Computed values

Calculations on (cyclopentadienyl)indium adsorbed on bare Mo(110) (1.12 nm² cell) with rev-vdW-DF2//r2SCAN+rVV10 (remark: this method missed its lab check on desorption; the adsorbed molecule has a nearly broken bond) yield a molecular adsorption energy (negative if bound) of -2.35 eV.
With optB88-vdW//r2SCAN+rVV10, we obtain for HfCl4 adsorbed on a full inhibitor layer of (dimethylamino)trimethylsilane (bound by SiMe3(NMe2) + H* → SiC3H9* + C2H7N; 2.5 per nm²) on a-Si₂N₂O with mixed termination (1.7 NH₂ + 3.4 OH + 3.4 NH per nm²) (simulation cell cross-section 1.18 nm²) (remark: not checked against measurements; one patch of a glass that a learned potential made; the slab has a lower form) a molecular adsorption energy (negative if bound) of -0.56 eV.
Calculations on BCl3 adsorbed on amorphous SiO2 with 4.1 OH per nm² (1.45 nm² cell) with r2SCAN+rVV10 (remark: not checked against measurements; one patch of a glass that a learned potential made; the slab has a lower form) yield a molecular adsorption energy (negative if bound) of -0.84 eV.
With rev-vdW-DF2//r2SCAN+rVV10, we obtain for MoCl5 adsorbed on a full inhibitor layer of trimethoxy(phenyl)silane (bound by SiPh(OMe)3 → SiC8H11O2* + CH3O*; 1.1 per nm²), less one molecule per cell, on pristine (100) surface of TiN (simulation cell cross-section 1.78 nm²) (remark: not checked against measurements) a molecular adsorption energy (negative if bound) of -6.22 eV.
With RPBE//r2SCAN+rVV10, we obtain for bis(acetylacetonato)dicarbonylruthenium adsorbed on pristine C54-TiSi₂(001) (simulation cell cross-section 1.57 nm²) (remark: not checked against measurements; a lower, reacted state exists; includes a rearrangement of the surface; the adsorbed molecule has a nearly broken bond; the slab has a lower form) a molecular adsorption energy (negative if bound) of -1.02 eV.
Calculations on RuO4 adsorbed on a full inhibitor layer of pyridine (bound by pyridine → pyridine*; 2.5 per nm²) on Ru (0001), bare (simulation cell cross-section 1.57 nm²) with rev-vdW-DF2//r2SCAN+rVV10 (remark: not checked against measurements) yield a molecular adsorption energy (negative if bound) of -2.32 eV.
Calculations on bis(cyclopentadienyl)cobalt adsorbed on Cu (111), bare (simulation cell cross-section 0.88 nm²) with rev-vdW-DF2//r2SCAN+rVV10 (remark: this method missed its lab check on desorption) yield a molecular adsorption energy (negative if bound) of -1.07 eV.
Calculations on bis(ethylcyclopentadienyl)ruthenium adsorbed on a full inhibitor layer of aniline (bound by aniline → C6H6N* + ½ H2; 2.0 per nm²) on Co (0001), bare (simulation cell cross-section 1.47 nm²) with r2SCAN+rVV10 (remark: not checked against measurements; the inhibitors move aside, over an unknown barrier) yield a molecular adsorption energy (negative if bound) of -0.87 eV.
With ωB97M-V//r2SCAN+rVV10, we obtain for tetrakis(dimethylamido)hafnium adsorbed on a full inhibitor layer of methanethiol (bound by MeSH + OH* → CH3S* + H2O; 3.3 per nm²) on OH-terminated amorphous HfO₂ (6.7 OH nm⁻²) (simulation cell cross-section 1.19 nm²) (remark: not checked against measurements; one patch of a glass that a learned potential made) a molecular adsorption energy (negative if bound) of -1.31 eV.
With r2SCAN+rVV10, we obtain for H2 adsorbed on a full inhibitor layer of bis(dimethylamino)dimethylsilane (bound by SiMe2(NMe2)2 + H* → SiC4H12N* + C2H7N; 2.0 per nm²) on amorphous TiO2 with 4.1 OH per nm² (1.46 nm² cell) (remark: this method missed its lab check on layers' densities and losses; one patch of a glass that a learned potential made) a molecular adsorption energy (negative if bound) of -0.08 eV.
With rev-vdW-DF2//r2SCAN+rVV10, we obtain for tetrakis(dimethylamido)hafnium adsorbed on a full inhibitor layer of acetic acid (bound by AcOH + OH* → C2H3O2* + H2O; 5.7 per nm²) on wurtzite CoO(0001) with 5.7 bridging OH per nm² (a model of native cobalt oxide) (simulation cell cross-section 1.40 nm²) (remark: not checked against measurements; this method nearly closes the oxide's gap) a molecular adsorption energy (negative if bound) of -0.40 eV.
Calculations on tris(acetylacetonato)ruthenium adsorbed on amorphous Si₃N₄ film surface with NH₂ and NH site densities of 4.3 and 4.3 nm⁻², respectively (simulation cell cross-section 2.33 nm²) with r2SCAN+rVV10 (remark: not checked against measurements; one patch of a glass that a learned potential made; the slab has a lower form) yield a molecular adsorption energy (negative if bound) of -1.18 eV.